Calculated properties

PBEsol run on hydrogen-terminated Si(001) 2×1 surface, band of the wag of BH2 bonded to Ge and Si (one mode per cell) at the reacting site after the step BH3(g) + H* → BH2* + H2(g) (at a surface Ge atom next to Si), lateral cell size 2.4 nm² (remark: not checked against measurements; the product may have lower forms) finished: I_IR per cell (E ⊥ surface) = 1.0 km/mol
rev-vdW-DF2 run on α-cristobalite SiO2(101) with 4.9 single silanols per nm², band of the Si-O stretch of OH bonded to Hf and Si (mixed with the motion of the slab's own bonds; one mode per cell) at the reacting site before the step O-HfCl3* + NH3 → O-HfCl2(NH2)* + HCl (earlier: HfCl4 binds at O-H and loses Cl as HCl), 1.6 nm² cell (remark: not checked against measurements; less sure, as it couples to atoms that were held) finished: I_IR per cell (E ⊥ surface) = 47 km/mol